Computed values

- reaction Ir(C2H4)2(acac)* → Ir(C2H4)(acac)* + C2H4* on Ir(211) precovered with 1.6 acac per nm², 1.82 nm² cell, acac: acetylacetonate: r²SCAN+rVV10//rev-vdW-DF2 (remark: the same calculation in rev-vdW-DF2 missed its lab check on clean surfaces' barriers; the layer has a lower arrangement that the search missed; the barrier may be too high, as the path starts above the reactants' lowest state; the layer rearranges into a higher form than its reference, and a lower one may exist; the search may have missed a lower arrangement of the layer; DFT didn't follow the whole path) activation barrier relative to the adsorbed reactant 0.70 eV, apparent activation barrier, referenced to the gas-phase reactant -2.04 eV
- (CH3)3CNH2(a) → CH3C(CH2)(CH3)NH2(a) + H(a) on the Ru(0001) surface with a preadsorbed oxygen density of 9.8 atoms/nm², 1.02 nm² surface supercell: RPBE//rev-vdW-DF2 activation barrier relative to the adsorbed reactant 1.19 eV, change in apparent activation energy relative to the clean surface, both measured from the gas phase 0.24 eV
- the reaction N2O* → NO* + N* on Rh(111) precovered with 1.9 acac per nm², 1.57 nm² cell, acac: acetylacetonate: RPBE//rev-vdW-DF2 (remark: the reactant is unbound in this method, so this means little) activation barrier relative to the adsorbed reactant 0.33 eV
- the reaction CH3OH* → CH3O* + H* on Mo(110) precovered with 12.5 CO per nm², 1.12 nm² cell: rev-vdW-DF2 (remark: this method missed its lab check on clean surfaces' barriers) activation barrier relative to the adsorbed reactant 0.55 eV, Ea,rev (from separately adsorbed products) 1.55 eV, change in apparent activation energy relative to the clean surface, both measured from the gas phase 0.65 eV